Computed values

At the HSE06 at r²SCAN's lattice level, C on O's site next to interstitial H in alpha-quartz SiO2 (P3221) (charge +1, C1 symmetry) shows a carbon–hydrogen bond distance in the defect center of 1.094 Å.